Computed values

AlNaSe2 (C2) / LMBJ (remark: doubtful: the run may have ended in a false, metastable or unconverged electronic or spin state) / hole effective mass (harmonic mean over directions) 2.165 m_0
Rb2GeCl5Br (I4mm) / MVS (remark: doubtful) / hole effective mass (harmonic mean over directions) 1.583 m_0
NiZn5O6 (C2/m) / HSE06 / hole effective mass (harmonic mean over directions) 0.933 m_0 / maximum local spin moment 1.733 μB
SrCd3C4N8 (R-3m) / TASK (remark: doubtful) / hole effective mass (harmonic mean over directions) 0.812 m_0
Al2InPAs2 (Cm) / r²SCAN (remark: doubtful) / hole effective mass (harmonic mean over directions) 0.270 m_0
BaAu2SiO3Se (P1) / r²SCAN / hole effective mass (harmonic mean over directions) 0.651 m_0
Mg3CaP2N6 (P1) / r²SCAN / hole effective mass (harmonic mean over directions) 1.335 m_0
BiZnO2I (I4mm) / PBEsol / hole effective mass (harmonic mean over directions) 0.672 m_0
ScCuSe2 (I-42d) / r²SCAN (remark: doubtful) / hole effective mass (harmonic mean over directions) 1.640 m_0
RbLi2PSe2S2 (Fmm2) / TASK / hole effective mass (harmonic mean over directions) 1.612 m_0
Ge7S2SeTe4 (R3m) / PBEsol (remark: doubtful: the gap is so narrow that the bands may be inverted) / hole effective mass (harmonic mean over directions) 0.569 m_0
InSc2YN4 (Pmmm) / mBJ (remark: doubtful) / hole effective mass (harmonic mean over directions) 0.642 m_0